Simulation summary

[r2SCAN+D4] BiTe2 (bismuth telluride) in C2/m: theoretical density = 7.22 g/cc, ΔE vs. competing phases = 62 meV per atom, electronic DOS g(E_F) = 0.05 per eV per atom
[rev-vdW-DF2] LuTe2 (lutetium telluride) in P-3m1: cell volume per atom = 32.2 Å³/atom